formula	space group	system	theory	remark	result
Ba2CaB2Se6	C2/m	-	LDA	-	hole mass (harmonic mean over directions) 0.526 m_e
ZnMn₂TiO₆	#146	(0001) plane strained biaxially by +0.75%	r2SCAN+rVV10	doubtful	hole mass (harmonic mean over directions) 2.885 m_e
C₁₀H₆Se₂	#2	at a pressure of 0.5 GPa	r2SCAN+D3(BJ)-ATM	-	hole mass (harmonic mean over directions) 1.950 m_e
NaCaAs	#216	-	PBEsol+D3	doubtful	hole mass (harmonic mean over directions) 2.795 m_e
double perovskite strontium aluminum niobate	-	[111] axis strained by +3.6%, remaining dimensions unchanged	r2SCAN	doubtful: the result may have an error that comes from the set-up or the analysis	hole mass (harmonic mean over directions) 1.222 m_e
Ta3N5	Cmcm	+3% uniaxial strain along [001]	PBEsol	-	hole mass (harmonic mean over directions) 0.519 m_e; energy relative to the unstrained cell 10.76 meV/atom; uniaxial stress, positive in tension 8.993 GPa
ordered MgS₀.₂₅Se₀.₇₅	#38	+3.6% (001) biaxial strain, out-of-plane dimension fixed	PBEsol	-	hole mass (harmonic mean over directions) 0.577 m_e; energy relative to the unstrained cell 19.98 meV/atom; mean in-plane stress, positive in tension 3.325 GPa
calcium difluoride (CaF₂)	#225	-0.5% [111] uniaxial strain	TASK	-	hole mass (harmonic mean over directions) 2.131 m_e
Ca₂SnMg₂Se₅	#107	in the Pb₂SnMg₂Se₅ lattice	PBEsol	doubtful: the gap is so narrow that the bands may be inverted	hole mass (harmonic mean over directions) 0.107 m_e
B₂PN	#38	-	rev-vdW-DF2	doubtful: the gap is so narrow that the bands may be inverted	hole mass (harmonic mean over directions) 0.547 m_e
NaC₉H₇O₇	#2	-1.5% [001] uniaxial strain	r2SCAN	doubtful	hole mass (harmonic mean over directions) 2.680 m_e
C₆HF₅O	#9	-1% [100] uniaxial strain	r2SCAN+D3(BJ)	doubtful	hole mass (harmonic mean over directions) 6.827 m_e
YAuOS	#67	(001) plane strained biaxially by +1%	GLLB-SC	-	hole mass (harmonic mean over directions) 0.415 m_e
C₄H₁₀	#14	-3.6% (001) biaxial strain, out-of-plane dimension fixed	SCC-DFTB+LJ (tight binding)	doubtful	hole mass (harmonic mean over directions) 4.147 m_e
GdSbO₄	#13	-	r2SCAN	doubtful	hole mass (harmonic mean over directions) 1.746 m_e
C₅H₈N₄O₄	#9	at a pressure of 2 GPa	LDA	-	hole mass (harmonic mean over directions) 2.774 m_e
InRhF₆	#148	-	r2SCAN	doubtful	hole mass (harmonic mean over directions) 5.905 m_e
Y₃ScO₆	#146	-0.8% [0001] uniaxial strain	PBEsol	doubtful	hole mass (harmonic mean over directions) 2.702 m_e
C₂₆H₁₈Se₂	#2	at a pressure of 0.5 GPa	r2SCAN+D3(BJ)	doubtful: two programs disagree under rVV10	hole mass (harmonic mean over directions) 3.299 m_e
dilithium selenide (Li₂Se)	#224	-	PBEsol	-	hole mass (harmonic mean over directions) 2.755 m_e
GeSc₂Te₄	#119	-	r2SCAN	doubtful	hole mass (harmonic mean over directions) 0.424 m_e
Ca₃MgW₄O₁₆	#5	-	r2SCAN	doubtful	hole mass (harmonic mean over directions) 2.687 m_e
Bi₇SbSe₁₂	#6	-	rev-vdW-DF2	doubtful	hole mass (harmonic mean over directions) 1.416 m_e
ordered Si₀.₅Ge₀.₅	#82	in the SiSn lattice	MS2	doubtful: the gap is so narrow that the bands may be inverted	hole mass (harmonic mean over directions) 0.050 m_e